DFT results

* unsupported 8-cation-layer (011) slab cleaved from ferroelectric o-HfO2 (Pca21), polar axis along c, 3 H2O adsorbed on each surface per 37 Å² cell: one-shot HSE06 on r²SCAN+rVV10 orbitals and geometries (remark: not checked against measurements; sensitive to the arrangement of H; the k-mesh can miss a band edge) electron affinity (from the bulk band edge, polarization's positive face) -0.09 eV, electron affinity (from the bulk band edge, polarization's negative face) 2.41 eV